Simulation summary

formula; symmetry; functional; remark; E_f [eV atom⁻¹]
Ir3Si2; P-3m1; HSE06; doubtful: it includes the strain energy of another functional's geometry; -0.8
ordered GeZr0.5Ti0.5O3; Pm, no. 6; LAK; doubtful: it includes the strain energy of another functional's geometry; -2.6